DFT results

## Y2MoO6 (space group Ccce)
HSE06 hybrid DFT results
net magnetic moment: 0.0 μB per atom

## Ga3Mo4Se11 (space group P321)
HSE06 hybrid DFT results
calculated band gap: 2.0 eV

## K2Ti3O7 (space group P21/m), temperature: 300
Boltzmann equation in r2SCAN+U results
mean lattice thermal conductivity in r2SCAN+U at 300 K: 3.87 W/(m K)
lattice thermal conductivity in its worst direction at 300 K by the Boltzmann equation in r2SCAN+U: 2.13 W/(m K)
ratio of the best direction's lattice thermal conductivity to the worst's at 300 K by the Boltzmann equation in r2SCAN+U: 2.70
mean width of the phonons, as a share of their frequency, at 300 K by the Boltzmann equation in r2SCAN+U: 2.50 %
share of the lattice thermal conductivity that is tunnelling between modes at 300 K by the Boltzmann equation in r2SCAN+U: 14.00 %

## Ba3LaZr2Ti2N8 (space group Pm)
r2SCAN+rVV10 results
net magnetic moment: 0.0 μB per atom

## GeSiBr (space group P-3m1)
rev-vdW-DF2 results
volume: 26 Å³ per atom

## K4Ga13GeSb4P5 (space group I-4), nonmagnetic calculation
r2SCAN meta-GGA results
density: 4.61 g/cm³
cohesive energy: 3.01 eV/atom

## ScHfN2 (space group I41/amd)
r2SCAN meta-GGA results
density: 9.14 g/cm³
energy above competing phases: -7 meV/atom
cohesive energy: 7.11 eV/atom
states at Fermi level: 0.22 per eV per atom

## CsIr5S8 (space group C2/m), temperature: 600, bands: hse06, carriers: holes, doping: 19
strained cells' levels (r2SCAN, without spin-orbit coupling) results
holes' deformation potential: 1.1 eV

## Sr3Pt3P8 (space group I-43m)
r2SCAN meta-GGA results
density: 6.23 g/cm³
energy above competing phases: 72 meV/atom
cohesive energy: 4.47 eV/atom
states at Fermi level: 0.27 per eV per atom

## YSb2O4Cl (space group P4212)
r2SCAN meta-GGA results
formation energy: -2.2 eV per atom

## TaVO5 (space group Pnma)
r2SCAN meta-GGA results
density: 4.50 g/cm³
energy above competing phases: -44 meV/atom
cohesive energy: 6.64 eV/atom

## Rb2Hg3Se2S2 (space group Pbcn)
r2SCAN meta-GGA results
density: 6.11 g/cm³
energy above competing phases: 1 meV/atom
cohesive energy: 2.25 eV/atom

## Rb3NaEr2(IO3)F9 (space group R3m)
r2SCAN meta-GGA results
remark: 4f moments left out
net magnetic moment: 0.0 μB per atom

## Hf2Mo2C3 (space group C2/m)
r2SCAN meta-GGA results
width of the hyperbolic range of photon energy: 0.00 eV
chroma C*: 4
lightness L*: 76
redness a*: -3
yellowness b*: 2
least plasma energy over polarisations: 3.27 eV

## CsBa2Ir (001) (space group Cmcm)
r2SCAN+rVV10 results
work function: 2.3 eV

## AlRhO3 (space group R3m)
HSE06 hybrid DFT results
formation energy: -2.0 eV per atom

## SrCN2 (space group I4/mcm)
r2SCANh results
net magnetic moment: 0.0 μB per atom

## FeTi6SbO16 (space group C2/m)
r2SCAN+U, with PBEsol+U's ε∞ results
highest vibration at Γ, with the longitudinal shift: 805 cm⁻¹
static birefringence: 7.07

## Pb5Cu2Se6 (space group C2/m)
HSE06 hybrid DFT results
volume: 26 Å³ per atom

## Y2Zr2O7 pyrochlore
HSE06 hybrid DFT results
formation energy: -3.6 eV per atom
experiment: Y2Zr2O7 (Fm-3m): formation enthalpy -985.18 kcal/mol (298 K)

## K3InP2 (space group Ibam)
HSE06 hybrid DFT results
formation energy: -0.4 eV per atom

## ZnAlON (110) (space group Pna21)
r2SCAN meta-GGA results
ionization potential: 5.5 eV

## Cs2NiO2 (space group I4/mmm)
r2SCAN+U results
formation energy: -1.3 eV per atom

## MgMn4Be10As10 (space group C2/m)
MS2 results
shear modulus: 40 GPa
Young's modulus: 104 GPa